Simulation summary

formula & system & theory & remark & result \\
\hline
N(CH$_{3}$)$_{2}$ on Si-terminated tetragonal MoSi$_{2}$(112) at an initial Si adatom coverage of 14.5 × 10¹⁴ cm⁻² & in-plane cell area 1.65 nm² & RPBE//rev-vdW-DF2 & the same calculation in rev-vdW-DF2 missed its lab check on clean surfaces; the surface itself rearranges; the search may have missed a lower arrangement of the layer & formation energy relative to CH$_{4}$(g), NH$_{3}$(g) and H$_{2}$(g) 1.64 eV \\
atomic H adsorbed on Ru(0001) precovered with 1.9 PhEt per nm² & 1.59 nm² cell, PhEt: ethylbenzene & optB88-vdW//rev-vdW-DF2 & the same calculation in rev-vdW-DF2 missed its lab check on clean surfaces & formation energy relative to H$_{2}$(g) -0.53 eV \\
CH3C(CH)NCHCHN adsorbed on Al/Ni-terminated NiAl(110) & - & RPBE//rev-vdW-DF2 & the same calculation in rev-vdW-DF2 missed its lab check & formation energy relative to CH$_{4}$(g), NH$_{3}$(g) and H$_{2}$(g) 7.96 eV \\
one Cl atom replacing one O atom in a-InGaZnO$_{4}$ cooled at a rate of 3 K ps⁻¹ & Fermi level at E$_{c}$, reference states 1/2 Cl$_{2}$ and 1/2 O$_{2}$, first shell of the O site before defect formation: Ga 1.88 Å, Zn 2.02 Å, Zn 2.10 Å, In 2.29 Å & HSE06 (relaxed in HSE06) & a learned potential made the glass; not checked against measurements; one site in one model; includes a lasting rearrangement of the glass & formation energy of the defect in the +1 charge state 1.70 eV; formation energy of the defect in the -1 charge state 3.56 eV \\